Computed values

Q: What does DFT-PBEsol give for Co2AgPd (P21/m) (on the lattice of Co2NiPd)?
A: The near-Fermi-level density of states (DOS, window half-width ≈ 0.2 eV) is 0.730 states/eV per atom, the spin polarisation in the vicinity of the Fermi level is -61.27 % and the maximum spin magnetic moment on a single atom is 1.748 μ_B.

Q: What does DFT-PBEsol give for monoclinic In$_{2}$Ag$_{2}$Cu$_{4}$Pd (C2/m)?
A: The near-Fermi-level density of states (DOS, window half-width ≈ 0.2 eV) is 0.331 states/eV per atom.

Q: What does DFT-HSE06 give for monoclinic MoNb$_{3}$As$_{6}$ (Cm)?
A: The near-Fermi-level density of states (DOS, window half-width ≈ 0.2 eV) is 0.268 states/eV per atom.

Q: What does MS-B86bl give for hexagonal InIr$_{2}$Y (P6$_{3}$/mmc) (+3% uniaxial strain along [1-100]) (remark: doubtful: the average over energy may be far from the value at the Fermi level itself, and can even change the other way)?
A: The near-Fermi-level density of states (DOS, window half-width ≈ 0.2 eV) is 1.029 states/eV per atom.

Q: What does DFT-PBEsol give for cubic GaRu$_{3}$ (Pm-3m)?
A: The near-Fermi-level density of states (DOS, window half-width ≈ 0.2 eV) is 1.468 states/eV per atom, the avg. Fermi velocity v$_{F}$ is 2.781 10⁵ m/s, the polycrystalline shear modulus in the Voigt-Reuss-Hill approximation is 54.81 GPa, the modulus of elasticity (Hill average) is 154.0 GPa, the elastic stiffness c11 is 310.9 GPa and the elastic stiffness c12 is 247.9 GPa.

Task: estimate the PBEsol+D3(BJ) result for orthorhombic Cu$_{5}$Hg (Amm2).
Answer: near-Fermi-level density of states (DOS, window half-width ≈ 0.2 eV) 0.284 states/eV per atom

Task: estimate the mBEEF result for trigonal ZrY$_{2}$N$_{3}$ (P-3m1).
Answer: near-Fermi-level density of states (DOS, window half-width ≈ 0.2 eV) 0.180 states/eV per atom

Q: What does r2SCAN+rVV10 give for monoclinic TiWS$_{4}$ (Cm)?
A: The near-Fermi-level density of states (DOS, window half-width ≈ 0.2 eV) is 0.465 states/eV per atom.

Task: estimate the DFT (LDA) result for tetragonal AlHgY$_{2}$ (P4/mmm) (on the lattice of Y2ZnAl).
Answer: near-Fermi-level density of states (DOS, window half-width ≈ 0.2 eV) 0.618 states/eV per atom and avg. Fermi velocity v$_{F}$ 3.095 10⁵ m/s

Q: What does DFT-HSE06 give for SrNi2P2 (I4/mmm)?
A: The near-Fermi-level density of states (DOS, window half-width ≈ 0.2 eV) is 0.427 states/eV per atom, the polycrystalline shear modulus in the Voigt-Reuss-Hill approximation is 41.53 GPa, the modulus of elasticity (Hill average) is 103.2 GPa, the elastic stiffness c11 is 183.8 GPa, the elastic stiffness c12 is 7.84 GPa and the elastic stiffness c13 is 45.94 GPa.

Q: What does vdW-DF3-opt1 give for Ni2S3 (R-3) (on the lattice of Ni2Se3)?
A: The near-Fermi-level density of states (DOS, window half-width ≈ 0.2 eV) is 0.647 states/eV per atom.

Q: What does DFT-HSE06 give for monoclinic copper(II) selenide (CuSe) (C2/m)?
A: The near-Fermi-level density of states (DOS, window half-width ≈ 0.2 eV) is 0.267 states/eV per atom and the avg. Fermi velocity v$_{F}$ is 6.467 10⁵ m/s.

Q: What does DFT-r2SCAN give for hexagonal SnCu$_{2}$Sb (P-6m2) (on the lattice of Ni2SnSb)?
A: The near-Fermi-level density of states (DOS, window half-width ≈ 0.2 eV) is 0.333 states/eV per atom.

Q: What does r2SCAN-L give for rhombohedral Hg$_{4}$SnSe$_{2}$Te$_{3}$ (R3m) (remark: doubtful)?
A: The near-Fermi-level density of states (DOS, window half-width ≈ 0.2 eV) is 0.256 states/eV per atom.

Task: estimate the DFT-r2SCAN result for monoclinic Al$_{3}$CuPt$_{4}$ (P2/m).
Answer: near-Fermi-level density of states (DOS, window half-width ≈ 0.2 eV) 0.298 states/eV per atom, polycrystalline shear modulus in the Voigt-Reuss-Hill approximation 68.16 GPa, modulus of elasticity (Hill average) 184.2 GPa, Poisson's ratio (Hill) 0.351, longitudinal sound speed in the polycrystalline material 4.670 km s⁻¹ and polycrystalline shear wave velocity 2.239 km s⁻¹

Task: estimate the rev-vdW-DF2 result for monoclinic SnTiSSe$_{3}$ (Cm) (+1% biaxial strain in the (100) plane).
Answer: near-Fermi-level density of states (DOS, window half-width ≈ 0.2 eV) 0.338 states/eV per atom, total energy per atom referenced to zero strain 1.653 meV per atom and mean in-plane stress σ$_{∥}$ (positive = tensile) 0.895 GPa